{"compound": "SrPtCuGa2", "space_group": "P4/nmm", "method": "DFT-r2SCAN", "states at Fermi level with spin-orbit coupling [per eV per atom]": 0.42}
{"compound": "tetragonal Pt4YLa2Ge3", "space_group": "P-4m2", "method": "DFT-r2SCAN", "states at Fermi level with spin-orbit coupling [per eV per atom]": 0.67}
{"compound": "rhombohedral AlAuCu2Sc4", "space_group": "R-3m", "method": "DFT-r2SCAN", "states at Fermi level with spin-orbit coupling [per eV per atom]": 0.59}
{"compound": "tetragonal ZnAu12Pd3", "space_group": "P4/mmm", "method": "DFT-r2SCAN", "states at Fermi level with spin-orbit coupling [per eV per atom]": 0.34}
{"compound": "tetragonal Au2Ho", "space_group": "I4/mmm", "method": "DFT-r2SCAN", "states at Fermi level with spin-orbit coupling [per eV per atom]": 0.33}
{"compound": "orthorhombic Sn2RhCa", "space_group": "Cmcm", "method": "DFT-r2SCAN", "states at Fermi level with spin-orbit coupling [per eV per atom]": 0.36}
{"compound": "tetragonal ScCu2Bi2O4S2", "space_group": "I4/mmm", "method": "r2SCAN+rVV10", "states at Fermi level with spin-orbit coupling [per eV per atom]": 0.23}
{"compound": "monoclinic GaAuBa2N", "space_group": "P2_1/m", "method": "r2SCAN+rVV10", "states at Fermi level with spin-orbit coupling [per eV per atom]": 0.40}
{"compound": "tetragonal CuPtCaGe2", "space_group": "I-4m2", "method": "DFT-r2SCAN", "states at Fermi level with spin-orbit coupling [per eV per atom]": 0.43}
{"compound": "PuReB2", "space_group": "Pnma", "method": "DFT-r2SCAN", "states at Fermi level with spin-orbit coupling [per eV per atom]": 0.80}
{"compound": "tetragonal Pa4CoO10", "space_group": "I4/m", "method": "r2SCAN+U", "states at Fermi level with spin-orbit coupling [per eV per atom]": 0.65}
{"compound": "SnSb3", "space_group": "R-3m", "method": "r2SCAN+rVV10", "states at Fermi level with spin-orbit coupling [per eV per atom]": 0.28}
{"compound": "SrAu5", "space_group": "P6/mmm", "method": "DFT-r2SCAN", "states at Fermi level with spin-orbit coupling [per eV per atom]": 0.35}
{"compound": "orthorhombic InAuNb4", "space_group": "Cmmm", "method": "DFT-r2SCAN", "states at Fermi level with spin-orbit coupling [per eV per atom]": 0.57}
{"compound": "rhombohedral Y8SiP3Te4", "space_group": "R-3m", "method": "r2SCAN+rVV10", "states at Fermi level with spin-orbit coupling [per eV per atom]": 0.34}
{"compound": "Sc4C2SbTe", "space_group": "P-6m2", "method": "DFT-r2SCAN", "states at Fermi level with spin-orbit coupling [per eV per atom]": 0.30}
{"compound": "hexagonal Nb4C2BiAs", "space_group": "P-6m2", "method": "DFT-r2SCAN", "states at Fermi level with spin-orbit coupling [per eV per atom]": 0.44}
{"compound": "tetragonal IrRh3Zr4", "space_group": "I4/mmm", "method": "DFT-r2SCAN", "states at Fermi level with spin-orbit coupling [per eV per atom]": 0.83, "cohesive energy with spin-orbit coupling [eV/atom]": 6.39}
{"compound": "orthorhombic InPt3Mg2La3", "space_group": "Amm2", "method": "DFT-r2SCAN", "states at Fermi level with spin-orbit coupling [per eV per atom]": 0.70}
{"compound": "orthorhombic Pt3BiO6", "space_group": "Cmmm", "method": "DFT-r2SCAN", "states at Fermi level with spin-orbit coupling [per eV per atom]": 0.27}
{"compound": "Hf5In2", "space_group": "C2/m", "method": "DFT-r2SCAN", "states at Fermi level with spin-orbit coupling [per eV per atom]": 0.85}
{"compound": "orthorhombic BiInTi6", "space_group": "Amm2", "method": "DFT-r2SCAN", "states at Fermi level with spin-orbit coupling [per eV per atom]": 0.74}
{"compound": "monoclinic Cu2IrY2", "space_group": "C2/m", "method": "DFT-r2SCAN", "states at Fermi level with spin-orbit coupling [per eV per atom]": 0.50, "cohesive energy with spin-orbit coupling [eV/atom]": 4.91}
{"compound": "monoclinic Y6CTe5", "space_group": "C2/m", "method": "r2SCAN+rVV10", "states at Fermi level with spin-orbit coupling [per eV per atom]": 0.56}